Calculated properties

intermetallic Ir2Co2PtAl5 in C2/m, No. 12 | HSE06 | electronic density of states near the Fermi level (within about 0.4 eV) 0.247 states/eV per atom
niobium telluride (Nb3Te) in Pm-3n, No. 223 | PET-OMAD-S (machine-learned potential) | mean atomic volume 17.9 Å^3/atom